{"formula": "AgPaI6", "sg": "C2/m", "xc": "r²SCAN+rVV10", "heat of formation [eV/atom]": -0.85}
{"formula": "W2Mn5AlB2", "sg": "P4/mbm", "xc": "r2SCAN", "plasma energy [eV]": 2.86, "square root of the mean-square Fermi velocity [×10⁵ m/s]": 2.55, "electrical resistivity times electron MFP [×10⁻¹⁶ Ω m²]": 16.4, "lowest plasma frequency ωp [eV]": 2.12, "ωp,max [eV]": 3.94, "best-axis ρλ [×10⁻¹⁶ Ω m²]": 9.04}
{"formula": "Hf2C", "sg": "P-3m1", "xc": "r2SCAN", "dip position in the reflection spectrum [nm]": 510, "reflectance at the dip [%]": 28}
{"formula": "HgPaF6", "sg": "Fm-3m", "xc": "r2SCAN", "μ_0M_s [T]": 0.055}
{"formula": "C15H15Cl5Cu5N3S3", "sg": "Cm", "xc": "r²SCAN+rVV10", "elastic stiffness C44 [GPa]": 13.6, "elastic stiffness C55 [GPa]": 12.6, "elastic stiffness C66 [GPa]": 11.8, "elastic stiffness C15 [GPa]": -11.2, "elastic stiffness C25 [GPa]": -10.6, "elastic stiffness C35 [GPa]": -6.0}
{"formula": "Sr3Ni2Zn9", "sg": "Immm", "xc": "r2SCAN", "reflectivity at 450 nm [%]": 56, "reflectivity at 550 nm [%]": 61, "reflectivity at 633 nm [%]": 60, "reflectivity at 650 nm [%]": 61}
{"formula": "SrBi6O4(PO4)4", "sg": "P-1", "xc": "r²SCAN shifted to the HSE06 gap+SOC", "RI at 589 nm (vibration direction 28° from b)": 2.07, "RI at 589 nm (59° from the c axis)": 2.12, "RI at 589 nm (38° from the c axis)": 2.13}
{"formula": "CoPdAs", "sg": "P4/nmm", "xc": "r2SCAN", "L*": 75, "a* value": 2, "yellowness (b*)": 3, "C* (CIELAB color)": 3}